Simulation summary

When Li2Ta2OSF8 (P4/n, #85) is calculated with r²SCANh, of the electrons alone, at long wavelengths, the n_max − n_min is 0.351 and the refractive index n is 1.596.

We ran r²SCAN, of the electrons alone, at long wavelengths on La2BeO4 (P21/c, #14) and found that its n_max − n_min is 0.063 and its refractive index n is 2.122.

We ran r²SCAN, of the electrons alone, at long wavelengths on LiTiNbO5 (Cmc21, #36) and found that its n_max − n_min is 0.094 and its refractive index n is 2.158.

We ran r²SCAN, of the electrons alone, at long wavelengths on silica (P-421m, #113) and found that its n_max − n_min is 0.016 and its refractive index n is 1.353. Experiment gives SiO2 (quartz, P3121) a size of the birefringence of 0.009 (amethyst quartz) and a refractive index of 1.553 (at 589.3 nm, 293 K).

When Ba2HfTa2O6(BO3)2 (R-3, #148) is calculated with r²SCANh, of the electrons alone, at long wavelengths, the n_max − n_min is 0.186 and the refractive index n is 1.842.

When zinc silicate (Fddd, #70) is calculated with r²SCAN, of the electrons alone, at long wavelengths, the n_max − n_min is 0.046 and the refractive index n is 1.868. In experiments on Zn2SiO4 (willemite, R-3), the size of the birefringence is 0.03 (at 589 nm) and the refractive index is 1.69 (at 589 nm).

We ran r²SCANh, of the electrons alone, at long wavelengths on sodium perrhenate (Cmcm, #63) and found that its n_max − n_min is 0.009 and its refractive index n is 1.562.

We ran PBEsol+U, of the electrons alone, at long wavelengths on sodium ferrate (Cmcm, #63) and found that its n_max − n_min is 0.043 and its refractive index n is 1.859.

We ran r²SCAN, of the electrons alone, at long wavelengths on lithium metavanadate (P21/c, #14) and found that its n_max − n_min is 0.196 and its refractive index n is 1.905.

When CPN3 (I212121) is calculated with HSE06, of the electrons alone, at long wavelengths, the n_max − n_min is 0.349 and the refractive index n is 1.631.

When MnTaNbO6 (P21212, #18) is calculated with HSE06, on the structure from r²SCAN+U, of the electrons alone, at long wavelengths, the n_max − n_min is 0.088 and the refractive index n is 2.149.

When strontium peroxide (I4/mmm, #139) is calculated with PBE0, of the electrons alone, at long wavelengths, the n_max − n_min is 0.075 and the refractive index n is 1.723.

When CuTa3O8 (P-62m, #189) is calculated with r²SCANh, of the electrons alone, at long wavelengths, the n_max − n_min is 0.212 and the refractive index n is 2.416.

When InAlO3 (P63/mmc, #194) is calculated with r²SCAN, of the electrons alone, at long wavelengths, the n_max − n_min is 0.064 and the refractive index n is 1.904.

We ran PBE0, of the electrons alone, at long wavelengths on hafnium oxide (Pnma, #62) and found that its n_max − n_min is 0.259 and its refractive index n is 1.895. As measured, HfO2 (phase not stated) has a refractive index of 1.95 (infrared).

When CsSn2I5 (C2/m) is calculated with r²SCAN, of the electrons alone, at long wavelengths, the n_max − n_min is 0.479 and the refractive index n is 2.702.

We ran r²SCANh, of the electrons alone, at long wavelengths on YMg5Al9C10 (P1, #1) and found that its n_max − n_min is 0.238 and its refractive index n is 2.759.

When ZnBe4(CN2)5 (C2, #5) is calculated with r²SCANh, of the electrons alone, at long wavelengths, the n_max − n_min is 0.619 and the refractive index n is 1.859.

When tellurium dioxide (Ima2, #46) is calculated with HSE06, of the electrons alone, at long wavelengths, the n_max − n_min is 0.364 and the refractive index n is 2.021. In the lab, TeO2 (P41212) shows a refractive index of 2.27 (at 633 nm). In the lab, TeO2 (tellurite, Pbca) shows a size of the birefringence of 0.35 (single crystal, at 671 nm).

When FeB2O4 (I-4) is calculated with HSE06, on the structure from r²SCAN+U, of the electrons alone, at long wavelengths, the n_max − n_min is 0.072 and the refractive index n is 1.827.

When lithium lutetium fluoride (P-42c, #112) is calculated with r²SCAN, of the electrons alone, at long wavelengths, the n_max − n_min is 0.031 and the refractive index n is 1.511. In the lab, LiLuF4 (scheelite, I41/a) shows a refractive index of 1.468 (at 632.8 nm, in the basal plane, 300 K).

When Hf2(CN2)F6 (I222) is calculated with r²SCANh, of the electrons alone, at long wavelengths, the n_max − n_min is 0.311 and the refractive index n is 1.795.

When ordered W0.5Mo0.5O3 (Pc, #7) is calculated with r²SCAN+U, of the electrons alone, at long wavelengths, the n_max − n_min is 0.237 and the refractive index n is 2.302.

We ran r²SCAN, of the electrons alone, at long wavelengths on Sr2HfO4 (Pbca, #61) and found that its n_max − n_min is 0.018 and its refractive index n is 1.940.

When ZnAl2SnN4 (I-42m, #121) is calculated with r²SCAN, of the electrons alone, at long wavelengths, the n_max − n_min is 0.007 and the refractive index n is 2.308.

When α-aluminum fluoride is calculated with r²SCAN, of the electrons alone, at long wavelengths, the n_max − n_min is 0.001 and the refractive index n is 1.389. Experiment gives AlF3 (R-3c) a refractive index of 1.376.

We ran r²SCAN, of the electrons alone, at long wavelengths on B3O2F5 (Cc, #9) and found that its n_max − n_min is 0.061 and its refractive index n is 1.379.

When CuBe4O5 (C2, #5) is calculated with HSE06, on the structure from r²SCAN+U, of the electrons alone, at long wavelengths, the n_max − n_min is 0.082 and the refractive index n is 1.881.

When Li2BiAuO4 (I4/mcm, #140) is calculated with HSE06, of the electrons alone, at long wavelengths, the n_max − n_min is 0.155 and the refractive index n is 2.583.

When Ba3Ta2O5N2 (Cmc21, #36) is calculated with r²SCANh, of the electrons alone, at long wavelengths, the n_max − n_min is 0.277 and the refractive index n is 2.274.

When Li2CuTiO4 (C2/m) is calculated with HSE06, on the structure from r²SCAN+U, of the electrons alone, at long wavelengths, the n_max − n_min is 0.411 and the refractive index n is 2.039.

We ran r²SCAN, of the electrons alone, at long wavelengths on Na9Sr(CN2)5(N3) (P4/mmm, #123) and found that its n_max − n_min is 0.007 and its refractive index n is 1.672.